Computed values

| Crystal | Case | Functional | Remark | Electron barrier from the Fermi level to the oxide's CBM [eV] |
|---|---|---|---|---|
| a stack of amorphous Al2O3 between Mo(110) electrodes with 6.2 more O per nm² | interface 1 | DFT-r2SCAN | one small model of the interface; the same calculation in HSE06 failed its lab check | 1.46 |